First-principles data

## free-standing ZrO2 slab (parent phase: tetragonal P42/nmc, orientation: (112), cation layers: 8), hkl in the 3.6 × 3.6 × 5.2 Å cell setting, NH-for-O substitution at 1 per 37 Å² on each face
r2SCAN+rVV10 results
remark: not checked against measurements
surface formation energy (mean of both faces, relative to the crystal and free NH3 and H2O at 0 K): 2.3 J/m^2
total energy referenced to the monoclinic (P21/c) bulk crystal and isolated NH3 and H2O at T = 0 K: 726.1 meV per cation